formula & symmetry & theory & unscreened Drude plasma energy [eV] & minimum unscreened plasma energy over polarizations [eV] & lowest plasmon excitation energy [eV] & plasmonic quality factor −ε1/ε2 at 633 nm & total solar absorptance of an opaque surface [%] & visible light transmittance of a 10 nm film [%] \\
\hline
Mn1 Mo1 Nb4 & P4/mmm & r2SCAN meta-GGA & 6.27 & 4.67 & 11.31 & 0.07 & 34 & 13 \\